| Formula | Space group | System | Functional | Remark | Result | experiment |
|---|---|---|---|---|---|---|
| trigonal TaW4Mo | P-3m1, no. 164 | - | DFT (PBEsol) | - | elastic stiffness coefficient c33 473.8 GPa; elastic stiffness coefficient c44 152.0 GPa; Poisson's ratio (Hill) 0.297; longitudinal wave velocity of the polycrystalline aggregate 5.255 km/s; S-wave velocity of the polycrystalline material 2.826 km/s; Debye temperature derived from elastic moduli 373.8 K | - |
| Sc8Hf2Zr | P-1 | Ta substituting for Sc (next to 2 Hf, 9 Sc and 1 Zr), 1 in 24 | DFT (r2SCAN) | - | DOS within ~0.4 eV of EF 1.423 states/eV per atom | - |
| tetragonal FeCo2Al3 (101) | P4/mmm, no. 123 | t_film = 5.4 Å | DFT (r2SCAN) | - | work function Φ 4.17 eV | - |
| orthorhombic YTiPd6 | Pmm2, no. 25 | - | hybrid DFT (HSE06) | - | DOS within ~0.4 eV of EF 0.322 states/eV per atom | - |
| monoclinic Cs2SnSb2 | C2/c, no. 15 | substitutional Bi on the Sb site (Bi_Sb), 1/12 substitution | DFT (LDA) | doubtful: it includes the strain energy of another functional's geometry | substitutional energy 0.12 eV | - |
| triclinic InAl2As3 | P1, no. 1 | - | TASK | - | calculated max. energy gap near EF 2.214 eV; calculated electronic gap between occupied and empty levels 2.214 eV | - |
| tetragonal LaIr2Ge | I41/amd, no. 141 | substitutional Si on the Ge site (Si_Ge), 25% Si substitution | DFT (r2SCAN) | - | DOS within ~0.4 eV of EF 0.369 states/eV per atom | - |
| Sr4CaTe5 | I4/mmm | (110) surface, 13.1 Å film | MACE-MPA-0 (machine-learned potential) | - | surface energy γ 0.29 J m-2 | - |
| tetragonal CoPt8 (100) | I4/mmm, no. 139 | t_film = 12.4 Å | DFT (r2SCAN) | - | total magnetic moment per atom 0.51 μ_B/atom | - |
| β-sodium gallate (010) | - | t_film = 7.2 Å | GW (G0W0 from PBE) | - | calculated minimum direct band gap 5.274 eV | - |
| rhombohedral Y2Hf3Zn2 | R3m, no. 160 | substitutional Cd on the Zn site (Cd_Zn) (next to 4 Hf, 4 Y and 3 Zn), 1/8 substitution | optB88-vdW | doubtful: it includes the strain energy of another functional's geometry | substitutional energy 0.43 eV | - |
| NbO-type tungsten mononitride (110) | - | t_film = 9.6 Å | r²SCAN+SOC | - | work function Φ 3.70 eV | WN (phase not stated): work function = 5 eV (capacitor top electrode material) |